calcium bismuth manganese oxide (Ca₂BiMnO₆) [No. 36] by HSE06 hybrid DFT → theoretical smallest direct band-gap energy E_g,dir 3.12 eV
barium titanium oxide (Ba₄Ti₃O₁₀) [No. 42] by HSE06 hybrid DFT → theoretical smallest direct band-gap energy E_g,dir 4.12 eV, theoretical band gap in the presence of spin-orbit coupling 3.87 eV
yttrium scandium oxide (YSc₃O₆) [No. 206] by PBE0 → theoretical smallest direct band-gap energy E_g,dir 6.24 eV, crystal density 4.23 g/cm³, decomposition energy ΔE_d (compound minus competing phases) 33 meV atom⁻¹
calcium hafnium nitride (CaHfN₂) [No. 166] by HSE06 hybrid DFT → theoretical smallest direct band-gap energy E_g,dir 2.34 eV, theoretical band gap in the presence of spin-orbit coupling 1.41 eV, crystal density 7.88 g/cm³, decomposition energy ΔE_d (compound minus competing phases) -178 meV atom⁻¹